| crystal | system | functional | remark | core-level Al 2p3/2 binding-energy shift (relative to Al bonded to 2 C and Cl in gaseous AlMe2Cl) [eV] | initial-state part of the Al 2p3/2 shift (relative to Al bonded to 2 C and Cl in gaseous AlMe2Cl) [eV] | final-state (screening) part of the Al 2p3/2 shift (relative to Al bonded to 2 C and Cl in gaseous AlMe2Cl) [eV] |
|---|---|---|---|---|---|---|
| bare amorphous Al2O3 | Al atom (bonded to 2 C and Cl, and to O of the surface) of intact adsorbed AlMe2Cl, coverage 0.90 per nm² | r2SCAN ΔSCF on r2SCAN+rVV10 geometries | not checked against measurements; one small patch, and a learned potential made the glass; at best metastable, as a reacted form is lower | -1.31 | -0.46 | -0.85 |